DFT results

- In4Se3S (Pm), sheet, 2 layers: r²SCAN+rVV10 (remark: doubtful) ionization energy 5.96 eV
- rhombohedral PbBr2 (R-3m), sheet, 2-layer slab: DFT (LDA) electron affinity 4.66 eV
- monoclinic ordered CdSe0.25Te0.75 (Pm), substitutional In on the Cd site (In_Cd) (site 2 of 4), 1/16 substitution: PET-OMAD-S (machine-learned potential) substitution energy 0.42 eV
- MoReSe4 (Cm): rev-vdW-DF2 density of states within about 0.2 eV of the Fermi level 0.407 states/eV per atom